Calculated properties

We ran hybrid DFT (HSE06) on absorbed moisture (a single H2O, molecular or as two -OH groups) in InGaZnO4 quenched to the amorphous state at 270 K/ps (at a site beside a void where it rests at charge 0 as two hydroxyls, with O bonded to Ga at 1.97 Å, In at 2.31 Å, In at 2.33 Å, and O bonded to Ga at 1.94 Å, In at 2.22 Å) (remark: a learned potential made the glass; not checked against measurements, and a related check on crystals missed; one site in one model) and found that its ΔE(molecule → 2 OH) is -0.46 eV.